Simulation summary

At the PBE+D3(BJ) level, Se2S (C2) shows a compression modulus of 22 GPa.

According to DFT-PBE, ZnSiO3 (C2/m) has a Debye temperature ΘD from the average sound velocity of 525.4 K.

According to DFT-PBEsol, the (001) facet of O1 S1 Sn1 (P213, #198) (8.6 Å film) has an electron affinity χ of 5.3 eV.

According to PET-OMat-S (machine-learned potential), Br1 Cd1 I3 Sn1 (Cm, #8) (remark: doubtful: it includes the strain energy of another functional's geometry) has a formation energy of -0.7 eV atom⁻¹.

According to DFT (LDA), Au3Cu (Pm-3m) has a ⟨vF⟩ of 8.248 10⁵ m/s.

At the DFT-PBEsol level, the (010) facet of Ni1 Pt1 Si2 Ti2 (P21/m, #11) (3.7 Å film) shows a surface energy γ of 2.4 J m-2.

According to DFT-PBE, a slab cut parallel to the (001) plane of Co1 Fe2 (about 12 Å thick ({110} on the underlying cubic axes), with Mo for the outermost Fe) has a total magnetic moment per atom of 1.4 μB per atom.

According to LDA+SOC, TiSbSe2Te2 (Pm) has a calculated electronic band gap of 0.0 eV.